DFT results

According to DFT-PBEsol, hexagonal GeN2Nb4Si (#187) has a lowest optical phonon at the zone centre (negative if imaginary) of 102.5 cm⁻¹, a resistivity from phonons at 300 K (in the basal plane) of 29.49 μΩ cm, a resistivity from phonons at 300 K (along c) of 26.44 μΩ cm, an electron-phonon coupling constant λ of 0.715 and an electrons' mean free path at 300 K of 4.344 nm. According to DFT-PBEsol, hexagonal NW2 (#194) ((0001) in-plane biaxial strain of +1.6%) has a lowest optical phonon at the zone centre (negative if imaginary) of 38.30 cm⁻¹. At the PET-OMat-S (machine-learned potential) level, monoclinic Al2As2InP (#8) shows a lowest optical phonon at the zone centre (negative if imaginary) of 69.49 cm⁻¹, a mean lattice thermal conductivity at 300 K of 19.22 W/(m K) and a mean lattice thermal conductivity at 300 K with a single isotope of each element of 19.25 W/(m K). According to DFT-PBEsol, tetragonal NiTa (#123) has a lowest optical phonon at the zone centre (negative if imaginary) of 174.3 cm⁻¹. At the DFT-PBEsol level, monoclinic ClCsKO2 (#8) (cell parameters taken from CsRbO2Cl) shows a lowest optical phonon at the zone centre (negative if imaginary) of 53.13 cm⁻¹. According to DFT-PBEsol, tetragonal Bi3GaHf2 (#115) ((001) in-plane biaxial strain of -1.5%) has a lowest optical phonon at the zone centre (negative if imaginary) of 62.63 cm⁻¹. At the DFT-PBEsol level, rhombohedral AlGaIn3Sb5 (#160) (+1.5% shear, axes [0001] and [1-100]) shows a lowest optical phonon at the zone centre (negative if imaginary) of 26.23 cm⁻¹. According to r²SCAN+D3(BJ), trigonal CdI6Pb2 (#162) (at 6 GPa) has a lowest optical phonon at the zone centre (negative if imaginary) of 12.00 cm⁻¹. At the DFT (r2SCAN) level, monoclinic Ba2CdMgSe6Zn2 (#12) shows a lowest optical phonon at the zone centre (negative if imaginary) of 40.05 cm⁻¹, a mean electronic relative permittivity of 6.025 and a long-wavelength refractive index (mean over directions) of 2.455. At the hybrid DFT (HSE06) level, monoclinic AuLaO2S (#4) shows a lowest optical phonon at the zone centre (negative if imaginary) of 51.31 cm⁻¹. At the hybrid DFT (HSE06) level, K2S2O5 (P21/m) shows a lowest optical phonon at the zone centre (negative if imaginary) of 44.56 cm⁻¹. According to MACE-MPA-0 (machine-learned potential), Rh2O3(II)-type Ga2O3 has a lowest optical phonon at the zone centre (negative if imaginary) of 130.5 cm⁻¹. At the PET-OMat-S (machine-learned potential) level, Sc2Se3 (Immm) (-0.5% uniaxial strain along [010]) shows a lowest optical phonon at the zone centre (negative if imaginary) of 55.50 cm⁻¹. At the DFT-PBEsol level, monoclinic Br4Cl2CsLiSn (#5) ((001) in-plane biaxial strain of -1%) shows a lowest optical phonon at the zone centre (negative if imaginary) of 29.27 cm⁻¹. According to r²SCAN+D3(BJ), rhombohedral As2BeK3Rb (#160) has a lowest optical phonon at the zone centre (negative if imaginary) of 40.55 cm⁻¹, a mean electronic relative permittivity of 4.216 and a long-wavelength refractive index (mean over directions) of 2.053. At the rVV10 level, trigonal O2Sc2Se (#164) (-2% [0001] uniaxial strain) shows a lowest optical phonon at the zone centre (negative if imaginary) of 148.6 cm⁻¹. At the DFT (r2SCAN) level, HgZn3Se3Te (P3m1) shows a lowest optical phonon at the zone centre (negative if imaginary) of 19.91 cm⁻¹. At the MACE-MPA-0 (machine-learned potential) level, tetragonal LuP2Ti2Zr (#107) shows a lowest optical phonon at the zone centre (negative if imaginary) of 117.0 cm⁻¹. According to DFT (r2SCAN), AlNb2C2 (Immm) has a lowest optical phonon at the zone centre (negative if imaginary) of 177.2 cm⁻¹. According to HISS, tetragonal Ga2MgSrZn (#119) has a lowest optical phonon at the zone centre (negative if imaginary) of 96.82 cm⁻¹. At the SevenNet-0 (machine-learned potential) level, Sc2ZrPdPt2 (C2/c) (+1% biaxial strain in the (001) plane) shows a lowest optical phonon at the zone centre (negative if imaginary) of -45.33 cm⁻¹. According to PET-MAD-S 1.6 (machine-learned potential), ZrMoIr6 (P4/mmm) has a lowest optical phonon at the zone centre (negative if imaginary) of 114.4 cm⁻¹. According to SevenNet-0 (machine-learned potential), orthorhombic AsBiOS2 (#46) has a lowest optical phonon at the zone centre (negative if imaginary) of -184.8 cm⁻¹. At the PET-MAD-S 1.6 (machine-learned potential) level, hexagonal AgC2InZr4 (#187) shows a lowest optical phonon at the zone centre (negative if imaginary) of 44.48 cm⁻¹.